The band of the rock of CH3 bonded to Si (mixed with the wag of SiH2 bonded to C and Ge; 2 modes per cell) at the reacting site after the step SiH3CH3(g) → SiH2CH3* + H* (at two bonded surface atoms (bare Ge and bare Ge)) on otherwise H-passivated (110) surface of Si (1.3 nm² cell) was studied in PBEsol (remark: the product may have lower forms), where its ω_harm (intensity-weighted mean) equals 825 cm-1. A C atom (bonded to 2 C and O) of intact adsorbed hexafluoroacetylacetone (enol) on amorphous HfO2 with 6.7 F per nm² (coverage 0.84 per nm²) was studied in r2SCAN+rVV10 (remark: one small patch, and a learned potential made the glass; the surface is metastable, as it has a lower form; a bond of the surface opens), where its smallest bond length d(C–C) equals 1.33 Å, its longest C–C bond length equals 1.52 Å, its bond length d(C-O) equals 1.36 Å and its height relative to the topmost heavy atom of the surface before adsorption equals -0.7 Å. Within PBEsol, a 4-atom Co cluster on α-cristobalite SiO2(101) at 4.9 Cl nm⁻² (lowest form found, unreacted with the surface) (remark: the same calculation in r2SCAN+rVV10 missed its lab check; may include a change of the surface itself; a lower flat form between the capping groups may have been missed; a much lower form may have been missed; rests on an intact structure that is metastable against reacting with the surface; the flat form may be barely stable, or a saddle) is found to have an energy per metal atom referenced to the bulk phase of the metal of 2.93 eV and a binding energy per atom relative to free atoms (positive = bound) of 2.89 eV. Within rev-vdW-DF2, the step in which adsorbed C2H5 and adsorbed O react to give adsorbed CH3CH and adsorbed OH on Ir(100) (remark: this method missed its lab check) is found to have an activation energy relative to the separately adsorbed reactants of 0.59 eV. Within HSE06, polar orthorhombic HfO2 (space group Pca2_1) with 3.12% of the cations replaced by Sr and 3.12% by Mo (stress-free, one quasi-random Hf30SrMoO64 cell, single domain, axis 1 the long one and 3 along the polarization as counted from fluorite) (remark: not checked against measurements) is found to have an elastic stiffness coefficient c44 (Voigt notation) of 91 GPa, an elastic stiffness coefficient c55 (Voigt notation) of 74 GPa and an elastic stiffness coefficient c66 (Voigt notation) of 121 GPa. Within harmonic transition-state theory on RPBE//rev-vdW-DF2, Al(CH3)3(a) → Al(CH3)2(a) + CH3(a) on bromine-precovered molybdenum (321) at 6.3 Br nm⁻² (1.11 nm² cell) (remark: an adsorbed state may be short-lived; may be too fast, as any rise to the separated fragments isn't counted; the reactant is unbound in this method, so this means little) is found to have a log10 k_fwd (s⁻¹) at 200 °C of 12.6, a log10 k_fwd (s⁻¹) at 300 °C of 12.7 and a log10 k_fwd (s⁻¹) at 400 °C of 12.8. Ar at the coincidence interface of Mo(110) with TiN(001) (substituting on the most compressed Mo site, one solute atom per 0.84 nm², matched at 12:10 surface cells, rotated by 26.2°, TiN strained by -1.9% and -4.1%) was studied in r2SCAN (remark: not checked against measurements; an idealized interface, with no sites tried inside the TiN), where its energy change on moving the solute from a substitutional site in bulk Mo to the segregation site equals -1.09 eV. Within rev-vdW-DF2//r2SCAN+rVV10, the reaction H(g) → H(surface) on initially bare Rh(100), after adsorbing 27.9 H per nm² (1.15 nm² cell) (remark: r2SCAN+rVV10 missed its lab check; r2SCAN+rVV10's magnetism here may be an artefact) is found to have a mean energy of reaction for building up this coverage from zero of -2.79 eV. Within rev-vdW-DF2, a single germanium solute atom on a substitutional site 4.5 Å below the (0001) surface of titanium (remark: this method missed its lab check on pure metals; magnetic, but relaxed without spin) is found to have an E_f(Ge_Ti) with respect to solid Ge and Ti of -1.63 eV. Ga on Zr's site next to interstitial F in monoclinic ZrO2 [P21/c] (charge -1, spin 1/2, about C1 symmetry, nucleus: Zr with 8 O at 2.05 to 2.36 Å, 2.22 Å from the atom with the most spin) was studied in DD-PBE0 on HSE06 geometries (remark: this charge is never the stable one; the isotropic part lacks core polarization), where its Zr-91 spin-dipolar hyperfine constant A_dip (A∥ = A_iso + 2A_dip) equals 0.39 MHz. The point defect Ta_{Al} in ordered AlSb0.75As0.25 [P-43m] (an ordered alloy) was studied in r2SCAN+rVV10 with HSE06 band edges, where its lowest stable defect charge state equals 0.00 e. Li on Zn's site next to Li on Zn's site in wurtzite ZnO [P63mc] (in its lowest form at each charge) was studied in HSEsol (remark: not checked against measurements), where its V_rel (q = 0) equals 2.3 Å³, its biaxial strain coefficient of the formation energy, (001) plane, tensile strain positive, charge state q = 0 equals -15 meV/%, its minimum ∂E_form/∂ε over orientations, uniaxial tension along [100] with lateral relaxation, charge state 0 equals -33 meV/% and its strain derivative of the defect formation energy for uniaxial stress along [100] (tensile strain positive), charge state 0, maximum over defect orientations equals 40 meV/%.